First-principles data

Crystal	Case	Method	Remark	Result
gaseous ZnH(OSiMe3)	name: hydrido(trimethylsiloxo)zinc	ωB97M-V//ωB97X-D3(BJ)	-	E(cation, optimized) − E(cation, neutral geometry) -0.80 eV
gaseous GeO	name: germanium monoxide	ωB97M-V//ωB97X-D3(BJ)	-	E(cation, optimized) − E(cation, neutral geometry) -0.35 eV; energy change of the anion on relaxation from the neutral geometry -0.07 eV
gaseous ZnMe(OAc)	name: (acetato)(methyl)zinc	ωB97M-V//ωB97X-D3(BJ)	-	E(cation, optimized) − E(cation, neutral geometry) -0.60 eV
gaseous SiF3(NCO)	name: trifluoro(isocyanato)silane	ωB97M-V//ωB97X-D3(BJ)	-	E(cation, optimized) − E(cation, neutral geometry) -0.52 eV
gaseous AlMe(Me-amd)	name: (N,N'-dimethylacetamidinato)(methyl)aluminium	ωB97M-V//ωB97X-D3(BJ)	-	E(cation, optimized) − E(cation, neutral geometry) -1.10 eV; energy change of the anion on relaxation from the neutral geometry -0.33 eV
gaseous GaMe3(NH3)	name: amminetrimethylgallium	ωB97M-V//ωB97X-D3(BJ)	-	E(cation, optimized) − E(cation, neutral geometry) -1.03 eV
gaseous AlEt2Cl	name: chlorodiethylaluminium	ωB97M-V//ωB97X-D3(BJ)	-	E(cation, optimized) − E(cation, neutral geometry) -0.60 eV
gaseous ZrCpMe3	name: (cyclopentadienyl)trimethylzirconium	ωB97M-V//ωB97X-D3(BJ)	-	E(cation, optimized) − E(cation, neutral geometry) -0.77 eV
gaseous AlCl(PH3)	name: chloro(phosphine)aluminium	ωB97M-V//ωB97X-D3(BJ)	-	E(cation, optimized) − E(cation, neutral geometry) -0.78 eV
gaseous Ga(SiH3)3	name: tris(silyl)gallium	ωB97M-V//ωB97X-D3(BJ)	-	E(cation, optimized) − E(cation, neutral geometry) -0.89 eV; energy change of the anion on relaxation from the neutral geometry -0.27 eV
gaseous WHCl5	name: pentachlorohydridotungsten	ωB97M-V//ωB97X-D3(BJ)	-	energy of the optimised, rearranged cation relative to the vertically ionised molecule -3.21 eV; energy change of the anion on relaxation from the neutral geometry -0.34 eV
gaseous FeH	name: iron monohydride	ωB97M-V//ωB97X-D3(BJ)	-	E(cation, optimized) − E(cation, neutral geometry) 0.00 eV; energy change of the anion on relaxation from the neutral geometry -0.04 eV
gaseous Si(CH2Ph)(OMe)3	name: (benzyl)trimethoxysilane	ωB97M-V//ωB97X-D3(BJ)	-	E(cation, optimized) − E(cation, neutral geometry) -0.51 eV
gaseous VCl3(NMe2)	name: trichloro(dimethylamido)vanadium	ωB97M-V//ωB97X-D3(BJ)	spin-contaminated	E(cation, optimized) − E(cation, neutral geometry) -0.26 eV
gaseous IrMeCl2	name: dichloro(methyl)iridium	ωB97M-V//ωB97X-D3(BJ)	a ground state's spin is unsure	E(cation, optimized) − E(cation, neutral geometry) -0.08 eV
gaseous GeFCl	name: chlorofluorogermylene	ωB97M-V//ωB97X-D3(BJ)	-	E(cation, optimized) − E(cation, neutral geometry) -0.28 eV; energy change of the anion on relaxation from the neutral geometry -0.23 eV
gaseous SiH2(OSiMe3)	name: dihydrido(trimethylsiloxo)silicon	ωB97M-V//ωB97X-D3(BJ)	-	E(cation, optimized) − E(cation, neutral geometry) -1.22 eV; energy change of the anion on relaxation from the neutral geometry -0.73 eV
gaseous Ta(NEt)Br3	name: tribromo(ethylimido)tantalum	ωB97M-V//ωB97X-D3(BJ)	-	E(cation, optimized) − E(cation, neutral geometry) -0.44 eV; energy change of the anion on relaxation from the neutral geometry -0.40 eV
gaseous SiMe3(OMe)	name: methoxytrimethylsilane	ωB97M-V//ωB97X-D3(BJ)	-	E(cation, optimized) − E(cation, neutral geometry) -0.54 eV
gaseous FeH2	name: iron dihydride	ωB97M-V//ωB97X-D3(BJ)	-	energy of the optimised, rearranged cation relative to the vertically ionised molecule -2.54 eV; energy change of the anion on relaxation from the neutral geometry 0.00 eV
gaseous Ir(hfac)	name: (hexafluoroacetylacetonato)iridium	ωB97M-V//ωB97X-D3(BJ)	-	E(cation, optimized) − E(cation, neutral geometry) -0.07 eV
gaseous hfac	name: the neutral radical of the hexafluoroacetylacetonato ligand	ωB97M-V//ωB97X-D3(BJ)	the ion is at best metastable	energy of the optimised, rearranged cation relative to the vertically ionised molecule -1.34 eV
gaseous GeH3(NEt2)	name: (diethylamino)germane	ωB97M-V//ωB97X-D3(BJ)	-	E(cation, optimized) − E(cation, neutral geometry) -0.53 eV
gaseous GeH(NH2)3	name: triaminogermane	ωB97M-V//ωB97X-D3(BJ)	-	E(cation, optimized) − E(cation, neutral geometry) -0.62 eV